Calculated properties

At the rev-vdW-DF2 level, the reaction Al(N(CH3)2)2Cl* → Al(N(CH3)2)Cl* + N(CH3)2* on Al/Cu-terminated η2-CuAl(001) (axes b < c < a) (remark: the barrier may be too low, as DFT didn't follow the whole path) shows a length of the breaking Al-N bond in the transition state of 2.73 Å, a magnitude of the TS imaginary frequency with the slab atoms held fixed of 66 1/cm, a net atomic Bader charges summed over the adsorbate in the transition state of -0.68 e and a zero-point energy correction to the forward activation energy of -0.07 eV.